Computed values

[r²SCAN] Ti at the Σ3 (112)[1-10] symmetric tilt grain boundary in fcc Cu, one solute atom per 0.63 nm² (remark: not checked against measurements): free-surface segregation energy from a substitutional site in bulk Cu (negative if bound) (solute left where the cleavage finds it) = 0.12 eV